Crystal	Symmetry	System	Functional	Calculated band gap [eV]
fluorite-type PtSn2	-	uniaxial [111] strain of -3%	r²SCAN	0.00
tetragonal LaNi2Si2	I4/mmm	-	PBEsol	0.00